Simulation summary

r2SCAN+rVV10 run on unsupported 8-cation-layer (110) slab cleaved from ferroelectric o-ZrO2 (Pca21), polar along c, 1 × (2 N in place of 3 O) on each face of the 37 Å² cell (remark: not checked against measurements) finished: mean bond length of N bound to 4 cations (inside the film) = 2.17 Å, mean Bader charge of N bound to 4 cations (inside the film) = -1.71 e